At the HSE level, N on O's site with added H near the interface of amorphous SiO2 on amorphous InGaZnO4 (model 2) (1.5 Å into the amorphous InGaZnO4 from interface 1) (remark: one site in one model; shallow levels aren't counted; the passivant doesn't stay bonded at the defect; a nearby site is lower; a lower state of another sort isn't counted; includes a wider rearrangement of the stack; a more oxidized form may be more stable; its depth differs with its charge) shows an energetically favored charge state with the Fermi level at the top of the valence band of amorphous InGaZnO₄ of 6 e.